MgCd4O5 (I-4); PBEsol (remark: doubtful: the gap is so narrow that the bands may be inverted); me*: 0.06 m0
Y3PdIn2 (No. 164); PBEsol; lowest optical phonon frequency at Γ (imaginary shown as negative): -46.84 cm-1
K2SnCl2I4 (No. 12); r2SCAN (remark: without LO-TO splitting); highest-frequency Γ mode without LO–TO splitting: 270 cm-1
Cu2OSe (No. 122); r2SCAN; enthalpy of formation: -0.33 eV per atom
NaGeSb (No. 156); MS2; average volume per atom: 27.4 Å³/atom
MgCdZn4S6 (No. 156); r2SCAN; calculated smallest direct gap: 2.253 eV
IrCuZn4 (P4/mmm); PBEsol; ρ(300 K): 18.1 μΩ·cm
GePb5C2 (No. 156); AM05 (remark: doubtful: it includes the strain energy of another functional's geometry); enthalpy of formation: 0.82 eV per atom